Computed values

Q: What does RPBE + defect scattering theory give for Al3Lu (space group Pm-3m) (remark: not checked against measurements; this defect holds the excess only above a site fraction of about 8e-07 at 400 °C)?
A: The residual resistivity per at.% of excess Lu (dilute limit, with Lu on Al's site as the compensating defect) is 16.8 μΩ cm.